First-principles data

Al<sub>4</sub>NP<sub>2</sub>Sb (Amm2, No. 38) (+4.5% shear strain between [010] and [001]) was studied in LAK, where its mean density of states in a window of roughly ±0.2 eV centred on E<sub>F</sub> equals 0.114 states/eV per atom.

Within r²SCAN, MgBePbGeAs<sub>4</sub> (C2, No. 5) is found to have an atomic volume of 24.1 Å^3/atom.